Compound; Space group; System; Method; Remark; Volume [Å3/atom]
Ge5SSe3Te; R3m; -0.5% biaxial strain in the (0001) plane; LDA; doubtful: it relaxed to a cell whose proportions differ from the given one's by over 8%; 22.1